DFT results

r2SCAN with semicore states predicts that the 24 Ga atoms in am-InGaZnO4 (pristine structure from quench run 6) (remark: such values missed their lab check; a learned potential made the glass) has a site-averaged absolute value of C_Q for ⁷¹Ga (all Ga sites) of 16.3 MHz, a magnitude of the ⁷¹Ga quadrupole coupling constant C_Q averaged over the 10 atoms with 4 O nearest neighbors of 15.3 MHz and a magnitude of the ⁷¹Ga quadrupole coupling constant C_Q averaged over the 12 atoms with 5 O nearest neighbors of 17.8 MHz.